Computed values

LiK<sub>3</sub>Rb<sub>4</sub>Br<sub>8</sub> (R-3m, rhombohedral) / r²SCAN+rVV10 / mean electron effective mass: 0.39 m_e
TlEuS<sub>2</sub>O<sub>8</sub> (P2/c, monoclinic) / r²SCAN / hole mass (at 15° from c): 11 m_e / hole mass (across that direction): 23 m_e
Eu6IO12 (R-3) / r²SCAN / nearest neighbours (I–O): 1.90 Å / nearest neighbours (Eu–O): 2.24 Å
CuHBS<sub>3</sub>O<sub>12</sub> (P-1, triclinic) / r²SCAN+U / nearest neighbours (H–O): 1.02 Å / nearest neighbours (S–O): 1.43 Å / nearest neighbours (B–O): 1.45 Å / nearest neighbours (Cu–O): 1.94 Å